Computed values

amorphous Ta2O5 with 4.7 OH per nm², bis(ethylcyclopentadienyl)ruthenium adsorbed on a full inhibitor layer of acetic acid (bound by AcOH + OH* → C2H3O2* + H2O; 3.9 per nm²), less one molecule per cell,, 1.27 nm² cell by rev-vdW-DF2//r2SCAN+rVV10 (remark: not checked against measurements; includes a rearrangement of the surface; one patch of a glass that a learned potential made; the slab has a lower form) => energy change on adsorption of the intact molecule (negative if bound) -1.23 eV
InGaZnO4 quenched into the amorphous state at 3 K ps⁻¹, O atom (bonded to 2 In and 1 Ga; 2.03 Å from the defect) at interstitial H (charge +1; as a hydroxyl; nearest metals Ga at 2.3 Å, Ga at 2.4 Å, In at 2.6 Å, Ga at 3.0 Å and Ga at 3.0 Å) by HSE06 on r2SCAN geometries (remark: such values missed their lab check; a learned potential made the glass) => ¹⁷O quadrupole coupling constant (C_Q) 4.48 MHz
(2×1)-reconstructed Si(001) with all other surface sites left bare, band of the Si-H stretch of SiH bonded to three Si (2 modes per cell) at the reacting site before the step H* + H* → H2(g) (at the two atoms of one dimer (Si-H and Si-H)), 2.4 nm² surface cell by r2SCAN+rVV10 => harmonic vibrational frequency of the band's lowest mode 2160 1/cm, highest harmonic frequency in the band 2170 1/cm, harmonic wavenumber ν̃ probed by a surface-normal electric field 2169 1/cm, harmonic IR band position for light polarized parallel to the surface 2163 1/cm
the gas-phase dissociative ionization e⁻ + ScCl2(SMe) → ScCl2 + SMe⁺ + 2 e⁻ by CCSD(T)//ωB97X-D3(BJ) (remark: not checked against measurements) => thermochemical threshold Eth(0 K) 13.24 eV